Calculated properties

With r²SCAN+U, we obtain for V5CrMg24O30 (space group P1, triclinic) a modulus of rigidity of 117 GPa and a modulus of elasticity in tension of 285 GPa.

Calculations on Rh4PdCu4Zn7Ge2 (space group P4/mmm) with r²SCAN yield a modulus of rigidity of 53 GPa and a modulus of elasticity in tension of 145 GPa.

Calculations on (NH4)3CuAl4(NH3)F16 (space group P1) with r²SCAN+rVV10 yield a modulus of rigidity of 31 GPa and a modulus of elasticity in tension of 79 GPa.

Calculations on Sr4NaO4F (space group I4/m, tetragonal) with GGA-PBEsol yield a modulus of rigidity of 47 GPa and a modulus of elasticity in tension of 116 GPa.

With GGA-PBEsol, we obtain for Al14Co16SiB (space group Cm, monoclinic) a modulus of rigidity of 108 GPa and a modulus of elasticity in tension of 274 GPa.

Measurements on CdTe (F-43m) find a shear modulus of 14.2 GPa and a Young's modulus of 36.5 GPa. Calculations on CdTe (space group Pm-3n, cubic) with r²SCAN+rVV10 yield a modulus of rigidity of 7 GPa and a modulus of elasticity in tension of 20 GPa.

Calculations on Sm2TiO5 (space group Pnma) with r²SCAN yield a modulus of rigidity of 65 GPa and a modulus of elasticity in tension of 170 GPa.

Calculations on Zn2Fe3(SeO4)6 (space group P-1) with r²SCAN+U yield a modulus of rigidity of 14 GPa and a modulus of elasticity in tension of 36 GPa.

Calculations on BaBi2Ru8O24 (space group R-3) with r²SCAN+rVV10 yield a modulus of rigidity of 39 GPa and a modulus of elasticity in tension of 102 GPa.

With GGA-PBEsol, we obtain for Y3Sb (space group P42/n, tetragonal) a modulus of rigidity of 31 GPa and a modulus of elasticity in tension of 79 GPa.

With r²SCAN, we obtain for Zn7GeS8H8Cl8 (space group P1, triclinic) a modulus of rigidity of 6 GPa and a modulus of elasticity in tension of 14 GPa.

Calculations on AlZn2CuS4 (space group Pmn21, orthorhombic) with r²SCAN yield a modulus of rigidity of 36 GPa and a modulus of elasticity in tension of 95 GPa.

Calculations on Ta4S (space group P4/nmm, tetragonal) with r²SCAN+D4 yield a modulus of rigidity of 64 GPa and a modulus of elasticity in tension of 159 GPa.

With r²SCAN, we obtain for Ni2Ti2Hf (space group C2/m, monoclinic) a modulus of rigidity of 28 GPa and a modulus of elasticity in tension of 80 GPa.

Calculations on PbMn3P3O12 (space group Imma, orthorhombic) with r²SCAN+U yield a modulus of rigidity of 47 GPa and a modulus of elasticity in tension of 124 GPa.

When TiO2 (rutile, P42/mnm) is measured, the shear modulus is 115 GPa and the Young's modulus is 293 GPa (isotropic average). Calculations on TiO2-B with r²SCAN yield a modulus of rigidity of 68 GPa and a modulus of elasticity in tension of 182 GPa.

With r²SCAN, we obtain for Ba3SiO6 (space group C2/c, monoclinic) a modulus of rigidity of 30 GPa and a modulus of elasticity in tension of 77 GPa.

Calculations on Sc2Mg5O8 (space group Immm, orthorhombic) with r²SCAN yield a modulus of rigidity of 107 GPa and a modulus of elasticity in tension of 258 GPa.

In the lab, WC (P-6m2) shows a shear modulus of 270 GPa (298 K) and a Young's modulus of 696 GPa (simple hexagonal). With r²SCAN, we obtain for hexagonal WC (space group P-6m2) a modulus of rigidity of 296 GPa and a modulus of elasticity in tension of 715 GPa.

Calculations on GaBiS3 (space group P-3m1, trigonal) with r²SCAN+rVV10 yield a modulus of rigidity of 18 GPa and a modulus of elasticity in tension of 47 GPa.

Calculations on CuTaO3 (space group C2/m) with r²SCAN yield a modulus of rigidity of 26 GPa and a modulus of elasticity in tension of 69 GPa.

With r²SCAN, we obtain for RePt (space group P-6m2) a modulus of rigidity of 142 GPa and a modulus of elasticity in tension of 376 GPa.

With r²SCAN+rVV10, we obtain for BaSe3S4 (space group P3, trigonal) a modulus of rigidity of 6 GPa and a modulus of elasticity in tension of 17 GPa.

With r²SCAN, we obtain for BiLaO3 (space group R3c, rhombohedral) a modulus of rigidity of 18 GPa and a modulus of elasticity in tension of 48 GPa.